{"formula": "a-InGaO (In:Ga = 1:1)", "case": "O atom (bonded to 2 In and 2 Ga at 1.93 to 2.25 Å), defect-free quenched configuration #1", "xc": "LAK on r2SCAN geometries", "remark": "such values missed their lab check; a learned potential made the glass", "¹⁷O C_Q [MHz]": -2.90}
{"formula": "HCl-mediated Ge–O cleavage of Ge(OH)₃-OSi(OH)₃ in water (cluster model for the oxide of SiGe)", "case": "explicit solvation by 3 extra waters, 1 molar etchant in preassociated form, associative channel", "xc": "ωB97M-V/SMD//B3LYP-D4", "remark": "this method missed its lab check", "ΔG‡ at 25 °C (maximum rise in G from the reactants or any prior minimum) [kJ/mol]": 23.4, "lg(k/s⁻¹) per bond from Eyring theory at 25 °C and c(preassociated etchant) = 1 mol/L": 8.7}
{"formula": "CH₄ dissociation to CH₃ + H on Rh(111) with 6.0 preadsorbed CH₃ per nm²", "case": "simulation cell of 1.01 nm² in the surface plane", "xc": "r2SCAN+rVV10//rev-vdW-DF2", "remark": "the same calculation in rev-vdW-DF2 missed its lab check on clean surfaces' barriers; the search may have missed a lower arrangement of the layer; the slab's lower magnetic state isn't used", "barrier height from the adsorbed reactant to the transition state [eV]": 0.85, "reverse activation energy relative to the separately adsorbed products [eV]": 0.78, "E_TS relative to the gas-phase reactant [eV]": 0.64, "change in apparent activation energy relative to the clean surface, both measured from the gas phase [eV]": 0.27}
{"formula": "amorphous InGaZnO4 of low density (5.53 g/cm³)", "case": "O atom (bonded to 1 In, 1 Ga and 1 Zn; to 2 In, 1 Ga and 1 Zn without the defect; 3.38 Å from the defect) at an O vacancy holding one H (charge -1; as H on metal; the missing O was bonded to 3 In and 1 Ga; nearest metals Zn at 1.4 Å, In at 1.8 Å, In at 2.3 Å, Ga at 3.0 Å and Ga at 3.5 Å)", "xc": "DFT-r2SCAN", "remark": "such values missed their lab check; a learned potential made the glass; metals trap two of the electrons, and in HSE06 such forms are almost never as stable as charge +1; includes a lasting rearrangement of the glass; the sign means little, as η is near 1", "¹⁷O C_Q [MHz]": 3.44, "η (EFG)": 0.92}
{"formula": "amorphous HfO₂ surface with an OH density of 6.7 nm⁻²", "case": "reaction [C2H3O2]* + Hf(MeCp)2Me(OMe) → Me* + [C2H3O2]Hf(MeCp)2(OMe)* (Hf(MeCp)2Me(OMe) = methoxo(methyl)bis(methylcyclopentadienyl)hafnium) at a full inhibitor layer of acetic acid (bound by AcOH + OH* → C2H3O2* + H2O; 6.7 per nm²), less one molecule per cell,, 1.19 nm² slab cell, gas phase at 10 Pa", "xc": "transition-state theory on r2SCAN+rVV10", "remark": "not checked against measurements; one patch of a glass that a learned potential made; with estimated vibrations", "log10 A (s⁻¹), reaction from the adsorbed state, 250 °C": 10.8, "base-10 logarithm of the unimolecular rate constant from the adsorbed state in s⁻¹ at 250 °C": -5.9}
{"formula": "rhombohedral aluminum trifluoride", "case": "oxygen at an interstitial site (Oᵢ), chemical potentials referenced to the elemental phases", "xc": "r2SCAN with HSE06 band edges", "remark": "a lower state may be missing; not checked against measurements", "defect formation energy with E_F halfway between the VBM and CBM [eV]": 3.03, "ground-state defect charge for E_F − E_V = E_g/2 [e]": 0.00}
{"formula": "amorphous SiO₂ surface with an OH density of 4.1 nm⁻²", "case": "reaction O-H* + Hf(NMe2)4 → O-Hf(NMe2)3* + HNMe2 (Hf(NMe2)4 = tetrakis(dimethylamido)hafnium) at a full inhibitor layer of butyltrihydroxysilane (bound by Si(nBu)(OH)3 + H* → SiC4H11O2* + H2O; 2.8 per nm²), less one molecule per cell,, 1.45 nm² slab cell, gas phase at 10 Pa", "xc": "transition-state theory on ωB97M-V//r2SCAN+rVV10", "remark": "not checked against measurements; from a constrained structure, not a true saddle; one patch of a glass that a learned potential made; the slab has a lower form; with estimated vibrations", "log10 of the site-normalized net reaction rate in s⁻¹ at 150 °C, with competing channels neglected": 4.1, "log10 of the site-normalized net reaction rate in s⁻¹ at 250 °C, with competing channels neglected": 4.1, "log10 of the site-normalized net reaction rate in s⁻¹ at 350 °C, with competing channels neglected": 4.0}
{"formula": "bare Cu(111)", "case": "HfI4 adsorbed on a full inhibitor layer of ethanol (bound by EtOH → C2H5O* + ½ H2; 4.7 per nm²), less one molecule per cell,, 1.48 nm² cell", "xc": "r2SCAN+rVV10", "remark": "the inhibitors move aside, over an unknown barrier", "minimum Hf(molecule)–Cu(surface) distance [angstrom]": 2.84, "minimum I(molecule)–Cu(surface) distance [angstrom]": 2.60, "nearest-neighbor distance from the molecule's Hf to inhibitor O [angstrom]": 1.87, "height of the precursor Hf atom above the topmost heavy atom of the undisturbed layer [angstrom]": -0.7, "q_Bader of the adsorbed molecule [e]": 0.24}